First-principles data

Crystal	System	Method	Remark	Quadrupole coupling C_Q of ¹⁷O [MHz]
amorphous InGaZnO4 of low density (5.24 g/cm³)	O atom (bonded to 2 In and 1 Ga; 3.90 Å from the defect) at an O vacancy (charge 0; the missing O was bonded to 1 Ga and 2 Zn; nearest metals Zn at 1.4 Å, Zn at 1.6 Å, Ga at 1.6 Å, Zn at 3.5 Å and Ga at 3.6 Å)	LAK on r2SCAN geometries	such values missed their lab check; a learned potential made the glass	3.77